Simulation summary

r2SCAN+U and PBEsol+U gives orthorhombic SrMn3P3O12 (Imma, #74) a ν of the strongest IR band of 841 cm⁻¹, an IIR of the strongest band of 3762 km/mol, a sum of IR intensities of 15401 km/mol and a highest polar LO phonon frequency of 1164 cm⁻¹.
r²SCAN gives CaSnO3 (P21/c) a ν of the strongest IR band of 321 cm⁻¹, an IIR of the strongest band of 727 km/mol, a sum of IR intensities of 3432 km/mol and a highest polar LO phonon frequency of 701 cm⁻¹.
r²SCAN gives AgScV2O7 (C2) a ν of the strongest IR band of 707 cm⁻¹, an IIR of the strongest band of 3302 km/mol, a sum of IR intensities of 13906 km/mol and a highest polar LO phonon frequency of 971 cm⁻¹.
r2SCAN+U and HSE06 gives MnCr2TiO6 (R3) a ν of the strongest IR band of 457 cm⁻¹, an IIR of the strongest band of 2637 km/mol, a sum of IR intensities of 10212 km/mol and a highest polar LO phonon frequency of 747 cm⁻¹.
r²SCAN gives triclinic barium tetraphosphate (Ba3P4O13) (P-1, #2) a ν of the strongest IR band of 1077 cm⁻¹, an IIR of the strongest band of 1966 km/mol, a sum of IR intensities of 13081 km/mol and a highest polar LO phonon frequency of 1265 cm⁻¹.
r²SCAN predicts that monoclinic PbTiP2O8 (C2/c, #15) has a ν of the strongest IR band of 929 cm⁻¹, an IIR of the strongest band of 3060 km/mol, a sum of IR intensities of 15744 km/mol and a highest polar LO phonon frequency of 1166 cm⁻¹.
r²SCAN predicts that monoclinic silver indium diphosphate (AgInP2O7) (P21/c, #14) has a ν of the strongest IR band of 1106 cm⁻¹, an IIR of the strongest band of 1557 km/mol, a sum of IR intensities of 7567 km/mol and a highest polar LO phonon frequency of 1254 cm⁻¹.
r²SCAN gives rhombohedral InNaSe2 (R-3m, #166) a ν of the strongest IR band of 132 cm⁻¹, an IIR of the strongest band of 658 km/mol, a sum of IR intensities of 989 km/mol and a highest polar LO phonon frequency of 223 cm⁻¹.